Formula, System, Functional, Remark, Most stable charge state over the full Si bandgap [e]
Si dangling bond (backed by two Si and one O) with added F near the interface of HfO2/nitrided SiO2 on Si(001), "bottom interface Si(001)/SiO2, no. 4, 0.4 Å on the Si side", r2SCAN meta-GGA, one site in one model; shallow levels aren't counted; a lower structure may be missing, 0.00
Si(001)/Si4O5N2 system, "Si dangling bond (backed by three Si, a model of the Pb1 centre) with added F near the interface, Si side of interface 2, d = 1.1 Å", HISS, one site in one model; shallow levels aren't counted; a lower structure may be missing, 0.00
Si(001)/SiO2 system, "Si dangling bond (backed by three Si, a model of the Pb1 centre) with added CH3 near the interface, Si side of interface 2, d = 0.7 Å", HISS, one site in one model; shallow levels aren't counted; a lower structure may be missing, 0.00
a Si dangling bond (backed by two Si and one O) with added F near the interface of HfO2 on Si(001), "0.5 Å into the Si from interface 1, the upper (001) face of Si against HfO2", HISS, one site in one model; shallow levels aren't counted; a lower structure may be missing, 0.00
an N dangling bond (backed by two Si) near the interface of Si3N4 on Si(001), 0.6 Å into the amorphous Si3N4 from interface 2, HISS, one site in one model; shallow levels aren't counted, -1
Cl-decorated •Si≡Si_3 center in the near-interface region of an Al2O3/Si(001) stack, "depth 0.9 Å in the Si, upper (001) face against Al2O3, interface 1", HISS, one site in one model; shallow levels aren't counted; a lower structure may be missing; the passivant also bonds to other atoms, 0.00